Calculated properties

| Formula | Symmetry | Method | Result |
|---|---|---|---|
| tetragonal NaGdCu₂F₈ | I422 | r2SCAN meta-GGA | μ0M 0.39 T |
| orthorhombic Ni(O₂)F | C222₁ | r²SCAN+U | μ0M 0.29 T; spin polarization P at the Fermi energy 100 % |
| tetragonal CaMnFeC₂ | I4̄m2 | r2SCAN meta-GGA | μ0M 0.53 T; spin polarization P at the Fermi energy -45 % |
| monoclinic CrAsSe₄ | C2/m | r²SCAN+rVV10 | μ0M 0.20 T; spin polarization P at the Fermi energy 20 % |
| monoclinic Hg₂Ga₂Br₇ | Cm | r²SCAN+rVV10 | μ0M 0.014 T; spin polarization P at the Fermi energy -20 % |
| orthorhombic Cs₂AgCl₂F₂ | Cmce | r²SCAN+rVV10 | μ0M 0.064 T |
| orthorhombic NaCePd₂In₄ | Amm2 | r2SCAN meta-GGA | μ0M 0.072 T; spin polarization P at the Fermi energy 10 % |
| orthorhombic GdPt₂Si | Pnma | r2SCAN meta-GGA | μ0M 1.18 T; spin polarization P at the Fermi energy 19 % |
| monoclinic Li₃Cr₂UTe₆ | C2/m | r²SCAN+rVV10 | μ0M 0.35 T; spin polarization P at the Fermi energy 100 % |
| rhombohedral RbRu(NH₃)₆(ClO₄)₂Cl₂ | R3̄ | r²SCAN+rVV10 | μ0M 0.030 T |
| triclinic Na₂TlTiBr₆ | P1 | r²SCAN+U+rVV10 | μ0M 0.038 T |
| Mg2FeIr5Si2 | P4/mbm | r2SCAN meta-GGA | μ0M 0.35 T; spin polarization P at the Fermi energy 4 % |
| monoclinic Li₄Cu₃O₆ | Cm | r2SCAN meta-GGA | μ0M 0.089 T; spin polarization P at the Fermi energy 100 % |
| orthorhombic Mn₅Ru₃ | Pmmm | r2SCAN meta-GGA | μ0M 1.13 T; spin polarization P at the Fermi energy 70 % |
| monoclinic ordered Na₁.₅Li₀.₅USe₃ | C2/m | r²SCAN+rVV10 | μ0M 0.16 T; spin polarization P at the Fermi energy 100 % |
| triclinic Cu₂NiV₃(PO₄)₆ | P1 | r²SCAN+U | μ0M 0.082 T |